Crystal	System	Theory	Remark	¹⁷O C_Q [MHz]
amorphous In-Zn-O with In:Zn = 1:5	O atom (bonded to 4 Zn; 2.49 Å from the defect) at an O vacancy holding one H (charge -1; as H on metal; the missing O was bonded to 4 Zn; nearest metals Zn at 1.9 Å, Zn at 1.9 Å, Zn at 2.0 Å, Zn at 2.5 Å and In at 3.0 Å)	LAK on r²SCAN geometries	such values missed their lab check; a learned potential made the glass; it may ionize in a larger cell; metals trap two of the electrons, and in HSE06 such forms are almost never as stable as charge +1	1.60
amorphous In-Ga-O with In:Ga = 1:5	O atom (bonded to 2 In and 1 Ga at 1.90 to 2.21 Å), quenched sample no. 5, free of defects	r²SCAN with semicore states	such values missed their lab check; a learned potential made the glass; the sign means little, as η is near 1	5.31